gaseous Cu(allyl)2⁻, singlet, rearranged, anion of: bis(allyl)copper by ωB97X-D3(BJ) → shortest Cu–C interatomic distance 1.989 Å
gaseous CuCp(NCMe)⁻, doublet, rearranged, anion of: (acetonitrile)(cyclopentadienyl)copper by ωB97X-D3(BJ) → shortest Cu–C interatomic distance 2.122 Å, Cu–N distance 1.844 Å
gaseous CuCp(PH3)⁺, doublet, cation of: (cyclopentadienyl)(phosphine)copper by ωB97X-D3(BJ) → minimum Cu–C distance between central atom and ligand 2.259 Å, largest Cu–C separation between centre and ligand 2.286 Å, Cu–P distance 2.228 Å, angle at Cu between the Cp ring center and P 179 degrees
gaseous Cu(MeCp) by PBE0-D3(BJ) → min. d(Cu-C) (central atom–ligand) 2.152 Å, maximum centre–ligand Cu–C bond distance 2.171 Å, intrinsic atomic orbital (IAO) charge of the central Cu atom 0.89 e, QTAIM charge on the central Cu 0.54 e